{"formula": "the reaction chd* → cyclo[CH2CHCHCHCHCH]* + H* on Ru(0001) precovered with 9.8 O per nm²", "case": "1.02 nm² cell, chd: 1,3-cyclohexadiene", "xc": "harmonic transition-state theory on RPBE//rev-vdW-DF2", "remark": "any barrier to entering the layer is left out", "log10 of the reaction probability per collision from the gas (300 °C, if the layer doesn't block it)": -15.1}
{"formula": "reaction Mo(PhEt)2* → Mo(PhEt)* + PhEt* on Mo(110) precovered with 4.6 H per nm²", "case": "1.75 nm² cell, PhEt: ethylbenzene", "xc": "harmonic transition-state theory on r²SCAN+rVV10//rev-vdW-DF2", "remark": "the same calculation in rev-vdW-DF2 missed its lab check on clean surfaces' barriers; the path may rise further; any barrier to entering the layer is left out; only an estimate, as no saddle converged; may be too fast, as any rise to the separated fragments isn't counted", "log10 of the reaction probability per collision from the gas (300 °C, if the layer doesn't block it)": 0.0}
{"formula": "reaction Rh(C2H4)2(Cp)* → Rh(cyclo[CCHCHCHCH])(C2H4)2* + H* on Rh(111) precovered with 5.7 NH per nm²", "case": "in-plane cell area 1.57 nm²", "xc": "harmonic transition-state theory on optB88-vdW//rev-vdW-DF2", "remark": "the same calculation in rev-vdW-DF2 missed its lab check on clean surfaces' barriers; any barrier to entering the layer is left out; may be too fast, as any rise to the separated fragments isn't counted", "log10 of the reaction probability per collision from the gas (300 °C, if the layer doesn't block it)": -3.4}